Simulation summary

With LDA, we obtain for orthorhombic Ni3Sn2Sb(1 1 0) surface (space group No. 63) (d_slab = 11.8 Å) a N(E) within ~0.2 eV of E_F of 0.594 states/eV per atom. Calculations on tetragonal Ti3SnC(1 0 0) surface (space group No. 127) (d_slab = 11.8 Å) with LDA yield a N(E) within ~0.2 eV of E_F of 1.061 states/eV per atom. Calculations on rhombohedral Zr2B(11-20) surface (space group No. 160) (d_slab = 6.3 Å) with r2SCAN (remark: doubtful: the cells may differ in a second way, such as a distortion that only some of them made, so their differences needn't come from the stated change) yield a N(E) within ~0.2 eV of E_F of 0.905 states/eV per atom. With r2SCAN+SOC, we obtain for tetragonal Sc5Sb4S(1 1 0) surface (space group No. 139) (d_slab = 11.4 Å) a N(E) within ~0.2 eV of E_F of 0.259 states/eV per atom. Calculations on hexagonal ZrCu2Ga(10-10) surface (space group No. 194) (d_slab = 10.8 Å) with PBEsol yield a N(E) within ~0.2 eV of E_F of 0.507 states/eV per atom. With HSE06, we obtain for monoclinic In3Se2S2 (space group No. 12) a N(E) within ~0.2 eV of E_F of 0.167 states/eV per atom. Calculations on hexagonal La6RuSn2(10-10) surface (space group No. 189) (d_slab = 21.8 Å) with PBEsol yield a N(E) within ~0.2 eV of E_F of 1.155 states/eV per atom. With r2SCAN, we obtain for a (001) surface slab of FeCoNi (roughly 11 angstroms thick, using the ordered phase's crystallographic axes, outermost iron atoms replaced by copper) a N(E) within ~0.2 eV of E_F of 0.833 states/eV per atom, a near-E_F spin polarization of -62.63 % and a maximum spin magnetic moment on a single atom of 2.821 Bohr magnetons. With PBEsol, we obtain for tetragonal Au2Al(0 0 1) surface (space group No. 141) (d_slab = 11.4 Å) a N(E) within ~0.2 eV of E_F of 0.292 states/eV per atom. With PBEsol, we obtain for monoclinic YSc5P6(0 1 0) surface (space group No. 12) (d_slab = 11.3 Å) a N(E) within ~0.2 eV of E_F of 0.276 states/eV per atom. Calculations on hexagonal MgV4AlC2(11-20) surface (space group No. 187) (d_slab = 4.4 Å) with PBEsol yield a N(E) within ~0.2 eV of E_F of 0.669 states/eV per atom. Calculations on tetragonal SrRuRhP2(1 0 0) surface (space group No. 119) (d_slab = 7.9 Å) with HSE06 yield a N(E) within ~0.2 eV of E_F of 0.251 states/eV per atom. Calculations on a (0001) surface slab of V2Ru (approximately 13 Å thick, {111} in cubic notation) with optB86b-vdW yield a N(E) within ~0.2 eV of E_F of 0.944 states/eV per atom. Calculations on hexagonal TiNb2N3(11-20) surface (space group No. 187) (d_slab = 5.8 Å) with HSE06 yield a N(E) within ~0.2 eV of E_F of 0.406 states/eV per atom. With r2SCAN, we obtain for tetragonal YIr2P2(1 0 0) surface (space group No. 129) (d_slab = 8.2 Å) a N(E) within ~0.2 eV of E_F of 0.378 states/eV per atom. With HSE06, we obtain for BaIrAs2 (space group Cmcm) a N(E) within ~0.2 eV of E_F of 0.297 states/eV per atom. Calculations on HfCu2Si2 (space group I4/mmm) with PBEsol yield a N(E) within ~0.2 eV of E_F of 0.255 states/eV per atom, a G_H of 69.08 GPa, a Young's modulus (Voigt–Reuss–Hill average) of 181.4 GPa, an elastic modulus C11 of 232.1 GPa, an elastic modulus C12 of 119.4 GPa and an elastic modulus C13 of 124.0 GPa. Calculations on tetragonal YZr4N4(0 0 1) surface (space group No. 87) (d_slab = 6.8 Å) with PBEsol yield a N(E) within ~0.2 eV of E_F of 0.403 states/eV per atom. Calculations on tetragonal CaPdGa2Ge(1 0 0) surface (space group No. 107) (d_slab = 4.1 Å) with r2SCAN+SOC (remark: doubtful) yield a N(E) within ~0.2 eV of E_F of 0.426 states/eV per atom. Calculations on trigonal NiAgCu4(10-10) surface (space group No. 164) (d_slab = 9.0 Å) with r2SCAN yield a N(E) within ~0.2 eV of E_F of 0.469 states/eV per atom, a near-E_F spin polarization of -31.25 % and a maximum spin magnetic moment on a single atom of 0.619 Bohr magnetons. With HSE06, we obtain for orthorhombic Ca2Ni(0 1 0) surface (space group No. 62) (d_slab = 9.9 Å) a N(E) within ~0.2 eV of E_F of 0.540 states/eV per atom. With PBEsol, we obtain for orthorhombic V2FeGa(1 1 0) surface (space group No. 40) (d_slab = 7.5 Å) a N(E) within ~0.2 eV of E_F of 0.933 states/eV per atom. Calculations on a (010) surface slab of AuSn4 (thickness of about 12 Å, with substitution of the outermost Sn by Ge) with PBEsol (remark: doubtful) yield a N(E) within ~0.2 eV of E_F of 0.458 states/eV per atom. With LDA, we obtain for rhombohedral CoNi2Zn (space group No. 166) a N(E) within ~0.2 eV of E_F of 1.077 states/eV per atom, a Fermi-surface average of v_F of 2.921 10⁵ m/s, a near-E_F spin polarization of -54.79 % and a maximum spin magnetic moment on a single atom of 1.517 Bohr magnetons. Calculations on cubic Cs2TlRuF6(1 1 0) surface (space group No. 225) (d_slab = 9.8 Å) with PBEsol yield a N(E) within ~0.2 eV of E_F of 0.658 states/eV per atom, a near-E_F spin polarization of -99.09 % and a maximum spin magnetic moment on a single atom of 0.761 Bohr magnetons. Calculations on tetragonal TbNi2Ge2(1 0 0) surface (space group No. 139) (d_slab = 4.0 Å) with HSE03 yield a N(E) within ~0.2 eV of E_F of 0.516 states/eV per atom, a near-E_F spin polarization of -6.47 % and a maximum spin magnetic moment on a single atom of 6.033 Bohr magnetons. Calculations on hexagonal Ti5Ta(10-10) surface (space group No. 189) (d_slab = 8.7 Å) with PBEsol (remark: doubtful: the cells may differ in a second way, such as a distortion that only some of them made, so their differences needn't come from the stated change) yield a N(E) within ~0.2 eV of E_F of 1.702 states/eV per atom. With optB88-vdW, we obtain for double perovskite Ba2CaReO6 (space group No. 87) a N(E) within ~0.2 eV of E_F of 0.474 states/eV per atom. With r2SCAN, we obtain for tetragonal BaScSn(1 0 0) surface (space group No. 129) (d_slab = 5.0 Å) a N(E) within ~0.2 eV of E_F of 1.633 states/eV per atom. With LDA, we obtain for orthorhombic TaW3(0 1 0) surface (space group No. 71) (d_slab = 9.0 Å) a N(E) within ~0.2 eV of E_F of 0.666 states/eV per atom. Calculations on orthorhombic AuSn(0 0 1) surface (space group No. 62) (d_slab = 11.1 Å) with HSE06 (remark: doubtful) yield a N(E) within ~0.2 eV of E_F of 0.434 states/eV per atom. With r2SCAN, we obtain for monoclinic Fe2Co3Ni4(1 0 0) surface (space group No. 12) (d_slab = 10.0 Å) a N(E) within ~0.2 eV of E_F of 0.720 states/eV per atom, a near-E_F spin polarization of -62.63 % and a maximum spin magnetic moment on a single atom of 3.072 Bohr magnetons.